compound	case	theory	ΔE_sub [eV]
rock-salt neptunium antimonide	Sn at the Sb position, 1 in 16	PET-OMat-S (machine-learned potential)	1.2